Within r2SCAN, orthorhombic ScNbIr2Sb2 (space group #31) is found to have a splitting of the top two valence bands of 0.30 eV.
orthorhombic Sr2ScGaS5 (space group #36) was studied in r2SCAN, where its splitting of the top two valence bands equals 0.00 eV.
Within r2SCAN+rVV10, monoclinic Tl2ErYS4 (space group #10) is found to have a splitting of the top two valence bands of 0.85 eV.
Li2CaGeO4 (space group I-42m) was studied in r2SCAN, where its splitting of the top two valence bands equals 0.25 eV.
monoclinic SrP4 (space group #14) was studied in r2SCAN+rVV10, where its splitting of the top two valence bands equals 0.81 eV.
Within r2SCAN, rhombohedral Zn2Sc2O5 (space group #160) is found to have a splitting of the top two valence bands of 0.00 eV.
trigonal CsAgTiCl6 (space group #149) was studied in r2SCAN+rVV10, where its splitting of the top two valence bands equals 0.00 eV.
Within r2SCAN, monoclinic AgHgPS3 (space group #9) is found to have a splitting of the top two valence bands of 0.18 eV.
Within r2SCAN, monoclinic CsBaF3 (space group #15) is found to have a splitting of the top two valence bands of 0.00 eV.
C10H15Br2N3Zn (space group P-1) was studied in r2SCAN+rVV10, where its splitting of the top two valence bands equals 0.01 eV.
Mo2Sb2O11 (space group R-3m) was studied in r2SCAN+rVV10, where its splitting of the top two valence bands equals 0.05 eV.
triclinic Cs2Hg3Sn2S8 (space group #2) was studied in r2SCAN+rVV10, where its splitting of the top two valence bands equals 0.03 eV.
Within r2SCAN+rVV10, monoclinic K2Hg2Te2S (space group #12) is found to have a splitting of the top two valence bands of 0.00 eV.
monoclinic Ag2ZnF8 (space group #14) was studied in r2SCAN, where its splitting of the top two valence bands equals 0.00 eV.
Within r2SCAN+rVV10, tetragonal Pb2MgCl6 (space group #136) is found to have a splitting of the top two valence bands of 0.10 eV.
Within r2SCAN, monoclinic Sr6Pd5O15 (space group #5) is found to have a splitting of the top two valence bands of 0.21 eV.
Within r2SCAN, orthorhombic LiBaLuS3 (space group #63) is found to have a splitting of the top two valence bands of 0.01 eV.
monoclinic Ba2LaPaAs4 (space group #10) was studied in r2SCAN+rVV10, where its splitting of the top two valence bands equals 0.20 eV.
rhombohedral Na3Rh(NO2)6 (space group #166) was studied in r2SCAN, where its splitting of the top two valence bands equals 0.00 eV.
Within r2SCAN+rVV10, triclinic C12H10Cl2N2O6 (space group #2) is found to have a splitting of the top two valence bands of 0.18 eV.
Cs4P2Se6·4H2O (space group Pnnm) was studied in r2SCAN, where its splitting of the top two valence bands equals 0.00 eV.
Within r2SCAN+rVV10, triclinic RbSbSe2 (space group #2) is found to have a splitting of the top two valence bands of 0.04 eV.
monoclinic Rb3BaBi(P2O7)2 (space group #4) was studied in r2SCAN, where its splitting of the top two valence bands equals 0.00 eV.
Within r2SCAN+rVV10, orthorhombic ordered KI0.25Cl0.75 (space group #65) is found to have a splitting of the top two valence bands of 0.26 eV.